[Cu(C$_2$H$_4$NO$_2$)$_2$(H$_2$O)$_2$](aq), octahedral, doublet, ligand bound by 2 amine N and 2 carboxyl O; ligand, in any protonation state: glycinate by B3LYP-D4/C-PCM with 12 explicit outer waters → average Cu–O(carboxyl) bond length 2.010 angstrom, average Cu–N(amine) bond length 2.022 angstrom, mean Cu–O(H2O) bond length 2.498 angstrom, no. of H-bonds donated to outer H₂O 8, total number of HBs accepted from the outer solvating waters 6